DFT results

At the HSE level, the (110) surface of Ag5Cu [P4/mmm] (8.1 Å film) (remark: doubtful: it includes the strain energy of another functional's geometry) shows a surface energy γ of 0.88 J/m^2. At the BEEF-vdW level, the MgHf2In3(100) surface [Cmmm, #65] (8.3-Å-thick slab) (remark: doubtful: it includes the strain energy of another functional's geometry) shows a surface energy γ of 1.37 J/m^2. At the MACE-MPA-0 (machine-learned potential) level, the (11-20) surface of Ag3Cu4 [R-3m] (6.8 Å film) shows a surface energy γ of 0.94 J/m^2. According to GGA-PBEsol, the AgZnInSe3(010) surface [Cm, #8] (8.3-Å-thick slab) has a surface energy γ of 0.32 J/m^2. At the PET-OMat-S (machine-learned potential) level, the SrPd2Au4(100) surface [I4/mmm, #139] (3.5-Å-thick slab) shows a surface energy γ of 1.04 J/m^2. At the r²SCAN level, the HfPd2P2(11-20) surface [P-3m1, #164] (7.8-Å-thick slab) shows a surface energy γ of 1.20 J/m^2. According to DFT-LDA, the (10-10) facet of cesium chlorostannate (Cs2SnCl6) [P-3m1, #164] (6.2-Å-thick slab) (remark: doubtful: it includes the strain energy of another functional's geometry) has a surface energy γ of 0.17 J/m^2. At the HSE03 level, the TiMo2(0001) surface [P-3m1, #164] (8.3-Å-thick slab) (remark: doubtful: it includes the strain energy of another functional's geometry) shows a surface energy γ of 3.58 J/m^2. At the HSE level, the EuPdP(11-20) surface [P63/mmc, #194] (4.1-Å-thick slab) (remark: doubtful: it includes the strain energy of another functional's geometry) shows a surface energy γ of 1.13 J/m^2. According to HSE, the (100) surface of Ti3Se [I-4] (10.1 Å film) (remark: doubtful: it includes the strain energy of another functional's geometry) has a surface energy γ of 1.89 J/m^2. According to r²SCAN, the V2Mo2Al3(0001) surface [R-3m, #166] (18.4-Å-thick slab) has a surface energy γ of 2.21 J/m^2. According to DFT-LDA, the (0001) surface of Ti3Nb2Al2 [R-3m] (20.0 Å film) has a surface energy γ of 2.74 J/m^2. According to EAM (force field), the (100) surface of TaMo [C2/m] (7.9 Å film) has a surface energy γ of 2.55 J/m^2. At the HISS level, the ordered W0.25Mo0.75C(100) surface [Pmn21, #31] (7.2-Å-thick slab) (remark: doubtful: it includes the strain energy of another functional's geometry) shows a surface energy γ of 4.09 J/m^2. At the MS-B86bl level, the Au2GaSn2(110) surface [Cmc21, #36] (8.1-Å-thick slab) (remark: doubtful: it includes the strain energy of another functional's geometry) shows a surface energy γ of 0.55 J/m^2. At the BLYP level, the Zr2WGe2(100) surface [P4/mbm, #127] (10.2-Å-thick slab) (remark: doubtful: it includes the strain energy of another functional's geometry) shows a surface energy γ of 1.48 J/m^2. According to SG4, the PtGeSb(010) surface [P21/c, #14] (6.4-Å-thick slab) (remark: doubtful: it includes the strain energy of another functional's geometry) has a surface energy γ of 1.11 J/m^2. According to CHGNet 0.3.0 (machine-learned potential), the NbVO5(010) surface [P21/m, #11] (3.7-Å-thick slab) has a surface energy γ of 0.34 J/m^2. According to SevenNet-0 (machine-learned potential), the ZrPdNiSn(110) surface [F-43m, #216] (6.8-Å-thick slab) has a surface energy γ of 0.94 J/m^2. At the HSEsol level, the Pb3SnS4(010) surface [P21/m, #11] (8.3-Å-thick slab) (remark: doubtful: it includes the strain energy of another functional's geometry) shows a surface energy γ of 0.22 J/m^2. According to DFT-LDA, the ordered Sr0.5Ca0.5Si2(100) surface [I-4m2, #119] (8.6-Å-thick slab) (remark: doubtful: it includes the strain energy of another functional's geometry) has a surface energy γ of 0.98 J/m^2. According to HSE, the VGaO3(010) surface [Cmcm, #63] (12.1-Å-thick slab) (remark: not the ground state; doubtful: the cells may be in different spin or electronic states, so their differences needn't come from the stated change) has a surface energy γ of 0.84 J/m^2. According to r2SCAN+SOC, the InAu3Sn3(10-11) surface [R-3, #148] (13.1-Å-thick slab) (remark: doubtful: it includes the strain energy of another functional's geometry) has a surface energy γ of 0.37 J/m^2. According to GGA-PBEsol, the Pd5Cu4(110) surface [I4/mmm, #139] (11.4-Å-thick slab) has a surface energy γ of 1.84 J/m^2.